Calculated properties

Formula & Symmetry & Method & Result \\
\hline
TiCoRhGa & F-43m & r²SCAN & electronic DOS at the Fermi energy 0.31 per eV per atom \\
Cu(NH3)2Br & C2/c & r2SCAN+rVV10 shifted to the HSE06 gap & direct-transition absorption onset at α = 1 × 10⁴ cm⁻¹ 4.46 eV; theoretical absorption onset relative to the band gap 0.97 eV; direct-transition absorption onset at α = 10 × 10⁴ cm⁻¹ 4.75 eV; direct absorption coefficient at 589 nm 0.00 per μm; photovoltaic efficiency limit of a 0.5 μm film from direct optical transitions 0.1 % \\